Calculated properties

Crystal	Space group	Method	Remark	Result
KNaH2	R3m	LMBJ	doubtful	hole mass (harmonic mean over directions) 2.117 m_e
AlGaSb2	Pmm2	DFT (LDA)	-	hole mass (harmonic mean over directions) 0.081 m_e
YLaRbKTe2S2	P2/m	DFT (LDA)	-	hole mass (harmonic mean over directions) 0.364 m_e
PbSnSr3Li4N6	Cm	DFT-PBEsol	doubtful	hole mass (harmonic mean over directions) 0.593 m_e
BiCuRb2	Cmcm	DFT (r2SCAN)	doubtful	hole mass (harmonic mean over directions) 1.663 m_e
Cs4H3F	I4/mmm	DFT (r2SCAN)	-	hole mass (harmonic mean over directions) 0.715 m_e
LaSeCl	F-43m	DFT (r2SCAN)	doubtful	hole mass (harmonic mean over directions) 0.892 m_e
Al2Cu2Se3S	C2	DFT-PBEsol	-	hole mass (harmonic mean over directions) 0.384 m_e; shear modulus (Hill average) 31.13 GPa; Young's modulus (Hill average) 82.36 GPa; highest zone-centre vibration of the computed cell 405.3 cm⁻¹; energy of mixing from CuAlSe2 and CuAlS2 in the I-42d structure 3.637 meV/atom; Poisson's ratio (Hill average) 0.323
In2LiAsTe2	I-4m2	BEEF-vdW	-	hole mass (harmonic mean over directions) 0.192 m_e; shear modulus (Hill average) 14.28 GPa; Young's modulus (Hill average) 36.90 GPa; elastic constant C11 58.71 GPa; elastic constant C12 11.91 GPa
La2S2Se	Immm	DFT-PBEsol	-	hole mass (harmonic mean over directions) 0.636 m_e; shear modulus (Hill average) 15.55 GPa; Young's modulus (Hill average) 42.36 GPa; Poisson's ratio (Hill average) 0.362; longitudinal speed of sound in a polycrystal 4.066 km/s
CdRb2F4	I4/mmm	DFT-PBEsol	-	hole mass (harmonic mean over directions) 0.989 m_e; shear modulus (Hill average) 16.56 GPa; Young's modulus (Hill average) 43.79 GPa; elastic constant C11 78.31 GPa; elastic constant C12 17.66 GPa
SnMg6S8	Fm-3m	SCAN	-	hole mass (harmonic mean over directions) 0.802 m_e
Sc2C3N6	C2/m	DFT (r2SCAN)	-	hole mass (harmonic mean over directions) 1.208 m_e
Al2IBr	C2/m	optPBE-vdW	-	hole mass (harmonic mean over directions) 0.293 m_e
AuCaSrAs	F-43m	DFT (r2SCAN)	-	hole mass (harmonic mean over directions) 0.147 m_e; shear modulus (Hill average) 27.11 GPa; Young's modulus (Hill average) 69.06 GPa; elastic constant C11 115.1 GPa; elastic constant C12 18.85 GPa
AgLiSO4	I-4	DFT (r2SCAN)	doubtful	hole mass (harmonic mean over directions) 8.038 m_e